First-principles data

Within TASK, AgHS (Pmc2_1) is found to have an effective mass of electrons of 0.33 m0. C6Cl2N2S4 (P2_1/c) was studied in DFT-LDA, where its effective mass of electrons equals 1.62 m0. Within rVV10, C2H10N2O5 (P2_12_12) (+0.8% isotropic strain within the (100) plane) is found to have an effective mass of electrons of 1.77 m0. AlB4N5 (I-4) (+1.5% uniaxial strain along [001]) was studied in TPSS, where its effective mass of electrons equals 0.40 m0. LiAuH2S2 (Pm) (at a pressure of 6 GPa) was studied in GGA-PBEsol (remark: doubtful), where its effective mass of electrons equals 0.23 m0. Within rVV10, C20H10Cl8O4 (P-1) (remark: doubtful) is found to have an effective mass of electrons of 2.29 m0. Y2ScTiO6 (R-3) was studied in r²SCAN, where its effective mass of electrons equals 1.94 m0. C6H11NSe5 (P1) (at a pressure of 8 GPa) was studied in rVV10, where its effective mass of electrons equals 1.08 m0. Within r2SCAN+D3(BJ), γ-SeO2 (Pmc21) (+5.4% shear strain between [001] and [100]) (remark: doubtful: the differences between the cells may be largely numerical noise or rounding) is found to have an effective mass of electrons of 0.88 m0. C18H15NO2 (P2_1) (at a pressure of 1.5 GPa) was studied in DFT-LDA, where its effective mass of electrons equals 2.14 m0. C10H4F2O2S (Pnma) was studied in r2SCAN+rVV10, where its effective mass of electrons equals 2.47 m0. InGa2Al3As6 (P3m1) (+1.6% uniaxial strain parallel to [11-20]) was studied in r2SCAN+D3(BJ), where its effective mass of electrons equals 0.16 m0. Within rSCAN, InGaAl2P4 (R3m) is found to have an effective mass of electrons of 0.36 m0. Within MS1, La6MoO12 (R-3) (remark: doubtful) is found to have an effective mass of electrons of 5.79 m0. Within MS0, TiSnPtS6 (P3m1) is found to have an effective mass of electrons of 0.96 m0. Within r²SCAN, cubic perovskite CsPbBr3 (+1% uniaxial strain parallel to [110]) is found to have an effective mass of electrons of 0.23 m0. Within r²SCAN, BeZnSnGeP4 (Ama2) (remark: doubtful: the gap is so narrow that the bands may be inverted) is found to have an effective mass of electrons of 0.12 m0. Pb4ZnSeTe4 (I4/mmm) was studied in SCAN+rVV10, where its effective mass of electrons equals 0.23 m0. Within HSE, BaLi4P2 (R-3m) is found to have an effective mass of electrons of 0.43 m0. C6H11AuCl2S3 (P2_12_12_1) (uniaxial [001] strain of +2%, laterally clamped) was studied in BEEF-vdW, where its effective mass of electrons equals 2.97 m0. Within HSE, corundum-type In2O3 (R-3c) (-4.5% uniaxial strain along [1-100]) is found to have an effective mass of electrons of 0.21 m0. In the lab, unstrained In2O3 (Ia-3) shows an electron mass of 0.3 m_e (crystalline). Mg2Be4Se3Te3 (P3m1) (in the unit cell of Cd2Be4Se3Te3) was studied in DFT-LDA, where its effective mass of electrons equals 0.22 m0. Within HSEsol, InGaS2 (P3m1) (in the unit cell of InGaSe2) is found to have an effective mass of electrons of 0.21 m0. Within optB88-vdW, C6H8N2O2 (P2_1/c) (-1.2% isotropic strain within the (001) plane) is found to have an effective mass of electrons of 2.76 m0. Within GGA-PBEsol, CsBiSSe (R3m) (+1.6% biaxial strain in the (0001) plane) is found to have an effective mass of electrons of 0.19 m0. Within r²SCAN, LiLa2TaO6 (P2_1/c) is found to have an effective mass of electrons of 2.22 m0. C24H56BiI9N4 (P-1) (+3% uniaxial strain along [010], other dimensions held) was studied in HISS, where its effective mass of electrons equals 5.32 m0. Mn3WO6 (R-3) (-1.5% uniaxial strain parallel to [11-20]) was studied in r²SCAN (remark: not the ground state; doubtful), where its effective mass of electrons equals 1.82 m0. Within GGA-PBEsol, Mg2Zn4Se5S (P1) is found to have an effective mass of electrons of 0.13 m0. C7H7NO2S4 (P2_1/c) (at a pressure of 2 GPa) was studied in PBEsol+D3(BJ) (remark: doubtful), where its effective mass of electrons equals 3.08 m0. Within HSE06+D3(BJ), C12H4F4At2O2 (P-1) (remark: doubtful) is found to have an effective mass of electrons of 3.24 m0. Within r2SCAN+D3(BJ), SiP2O6F2 (P-3) is found to have an effective mass of electrons of 0.54 m0.